Simulation summary

GGA-PBE gives Ga3Nb2Hf3 (P6_3/mcm, no. 193) a density of 10.37 g/cm³, an energy above competing phases of -54 meV/atom, a cohesive energy of 5.60 eV/atom and a states at Fermi level of 0.40 per eV per atom. r²SCAN predicts that BiAuNa2 (Cmcm, no. 63) has a shear modulus of 13 GPa and a Young's modulus of 34 GPa. GGA-PBE gives AgO (Pm-3n, no. 223) a net moment of 0.0 μB per atom. HSE predicts that BaSr2WO6 (F-43m) has a theoretical least direct gap of 4.29 eV.